Formula	Symmetry	Method	Remark	Highest phonon wavenumber at q = 0 (without LO–TO splitting) [cm^-1]
monoclinic Sn<sub>3</sub>Pd<sub>2</sub>Sr<sub>3</sub>	C2/m	r2SCAN	without LO-TO splitting	199
tetragonal ScY<sub>2</sub>Mg	P4mm	PBEsol	without LO-TO splitting	227
hexagonal Ni<sub>3</sub>Mo	P6<sub>3</sub>/mmc	SevenNet-l3i5 (machine-learned potential)	without LO-TO splitting	244
rhombohedral Pb<sub>3</sub>Mg<sub>2</sub>S<sub>4</sub>Se	R-3m	PBEsol	without LO-TO splitting	310
orthorhombic GaIn<sub>2</sub>Te<sub>2</sub>Se	Imm2	PET-OMAD-S (machine-learned potential)	without LO-TO splitting	142
tetragonal GaLa<sub>3</sub>O	P4/mmm	MACE-MPA-0 (machine-learned potential)	doubtful: it relaxed to a cell whose proportions differ from the given one's by over 8%; without LO-TO splitting	254
monoclinic ZrHf<sub>4</sub>C<sub>2</sub>N<sub>3</sub>	C2/m	PET-OMAD-S (machine-learned potential)	without LO-TO splitting	640
hexagonal Zn<sub>6</sub>TiSc<sub>2</sub>	P6/mmm	PET-OMat-S (machine-learned potential)	without LO-TO splitting	239
tetragonal Sr<sub>3</sub>BaS<sub>4</sub>	P4/mmm	PBEsol	without LO-TO splitting	252
tetragonal PtCoZr<sub>4</sub>	P4/mcc	EAM (force field)	without LO-TO splitting	251
trigonal FeBaO<sub>6</sub>I	P312	PBEsol	not the ground state; without LO-TO splitting	671
NiAl5	P-3m1	MEAM (force field)	without LO-TO splitting	363
monoclinic Sn<sub>2</sub>Ag<sub>4</sub>La<sub>3</sub>Ge<sub>2</sub>	C2/m	PBEsol	doubtful: it relaxed to a cell whose proportions differ from the given one's by over 8%; without LO-TO splitting	206
tetragonal ZnAuMg<sub>6</sub>	I4/mmm	MACE-MPA-0 (machine-learned potential)	without LO-TO splitting	223
trigonal Lu<sub>2</sub>CAt<sub>2</sub>	P-3m1	rVV10	without LO-TO splitting	436
PdAgSn2	P-3m1	MACE-MPA-0 (machine-learned potential)	without LO-TO splitting	174
Ca4In2O	I41/amd	SevenNet-0 (machine-learned potential)	doubtful: it relaxed to a cell whose proportions differ from the given one's by over 8%; without LO-TO splitting	302
cubic ZnCuScMg	F-43m	PET-OMat-S (machine-learned potential)	without LO-TO splitting	254
tetragonal FeIrCaGe<sub>2</sub>	I-4m2	PET-OMat-S (machine-learned potential)	without LO-TO splitting	272
tetragonal Pt<sub>3</sub>Co	I4/mmm	MEAM (force field)	without LO-TO splitting	202
tetragonal CuRh<sub>2</sub>Mo	I4/mmm	MACE-MPA-0 (machine-learned potential)	without LO-TO splitting	208
rhombohedral SnMgP	R-3m	PBEsol	without LO-TO splitting	350
tetragonal GaPd<sub>7</sub>As<sub>2</sub>	I4/mmm	PBEsol	without LO-TO splitting	248
Sc2MoMn	P4mm	PET-OMat-S (machine-learned potential)	without LO-TO splitting	263